Compound  Space group  Case  Functional  Remark  Activation energy for W-vacancy-mediated diffusion at equilibrium under W-rich conditions, referenced to the most stable site [eV]  Q (V_W mechanism, equilibrium, C-rich, from the most stable site) [eV]
hexagonal tungsten carbide  P-6m2, hexagonal  Cr impurity, chemical-potential range limited by precipitation of the pure elements or by vacancies forming spontaneously, without other compounds as competing phases  PBEsol on r2SCAN geometries  the same calculation in r2SCAN missed its lab check  10.62  10.13
W2C  P-31m  dissolved Au, rich limits set by the pure elements or spontaneous vacancies, ignoring other compounds  PBEsol on r2SCAN geometries  the same calculation in r2SCAN missed its lab check  4.55  4.44